Simulation summary

| compound | symmetry | case | method | WF [eV] |
|---|---|---|---|---|
| CaPtAl | Pnma | (100) surface, ending in Ca over Al | r2SCAN | 2.66 |
| (103) Sr<sub>6</sub>Bi<sub>3</sub>O<sub>2</sub> surface | I4/mmm | Bi-terminated, with 2 Sr beneath | r²SCAN+rVV10 | 3.77 |
| TmPd2Si2 | I4/mmm | (001) surface, ending in Si over 2 Pd | r2SCAN | 4.57 |
| (100) Hf<sub>4</sub>ZrN<sub>5</sub> surface | I4/m | terminated by a half-occupied layer of ZrN, with HfN beneath | r2SCAN | 2.44 |